Simulation summary

compound; symmetry; system; functional; bandgap from single-shot GW on top of HSE06 [eV]; spin-conserving Eg^dir (G0W0/HSE06) [eV]; energy separation between spin-up and spin-down conduction band minima from one-shot GW on HSE06 [eV]; energy separation between spin-up and spin-down valence band maxima from one-shot GW on HSE06 [eV]; experiment
CrSbO₄; Cmmm; start: HSE06; G0W0 from HSE06; 3.62; 3.81; 0.00; 0.00; -
Co₃F₈; C2/m; start: HSE06; G0W0 from HSE06; 3.68; 4.86; 3.46; 1.18; -
AgCoF₃; R-3c; start: HSE06; G0W0 from HSE06; 4.54; 4.58; 0.00; 0.00; -
TlCu₂O₄; C2/c; start: HSE06; G0W0 from HSE06; 1.65; 1.89; 0.00; 0.00; -
CoF₂; I-42d; start: HSE06; G0W0 from HSE06; 7.26; 7.27; 0.00; 0.00; -
ZnCrF6; R-3; start: HSE06; G0W0 from HSE06; 4.80; 4.91; 1.24; 1.34; -
VSbO4; Cmmm; start: HSE06; G0W0 from HSE06; 3.09; 3.19; 0.00; 0.00; -
CoCl; P6₃/mmc; start: HSE06; G0W0 from HSE06; 1.69; 1.69; 0.00; 0.00; -
Mn₂FeO₃; C2/m; start: HSE06; G0W0 from HSE06; 2.35; 2.37; 0.00; 0.00; -
MnFeF6; P-1; start: HSE06; G0W0 from HSE06; 4.85; 5.04; 2.30; 1.53; -
delafossite AgCrO2; R-3m; start: HSE06; G0W0 from HSE06; 3.44; 3.80; 0.00; 0.00; band gap = 1.68 eV